Computed values

- the reaction Mo(CH2CHCHCH2)3* → Mo(CH2CHCHCH2)2(CH2CHCCH2)* + H* on Mo(110): rev-vdW-DF2 C-H distance in the transition state (breaking bond) 1.64 Å, magnitude of the transition state's imaginary frequency (rigid slab) 963 cm-1, net Bader charge on the adsorbate in the transition state -3.03 e, zero-point correction to the forward barrier -0.15 eV
- dissociation of adsorbed C₂H₆ into adsorbed C₂H₅ and H on Rh(211): rev-vdW-DF2 C-H distance in the transition state (breaking bond) 1.55 Å, magnitude of the transition state's imaginary frequency (rigid slab) 743 cm-1, net Bader charge on the adsorbate in the transition state -0.01 e, zero-point correction to the forward barrier -0.15 eV
- cyclo[CCCH₂CH₂CCCH₂CH₂]* + O* → cyclo[CCCH₂CH₂CCCH₂CH]* + OH* on Ir(211): rev-vdW-DF2 C-H distance in the transition state (breaking bond) 1.59 Å, H-O distance in the transition state (forming bond) 1.12 Å, magnitude of the transition state's imaginary frequency (rigid slab) 1009 cm-1, net Bader charge on the adsorbate in the transition state -1.17 e, zero-point correction to the forward barrier -0.20 eV
- reaction Ru(C6H6)(chd)* → Ru(cyclo[CH2CHCHCHCHCH])(C6H6)* + H* on Ru(0001) precovered with 7.5 H per nm², 1.59 nm² cell, chd: 1,3-cyclohexadiene: rev-vdW-DF2 C-H distance in the transition state (breaking bond) 1.60 Å, magnitude of the transition state's imaginary frequency (rigid slab) 826 cm-1, net Bader charge on the adsorbate in the transition state -0.01 e, zero-point correction to the forward barrier -0.15 eV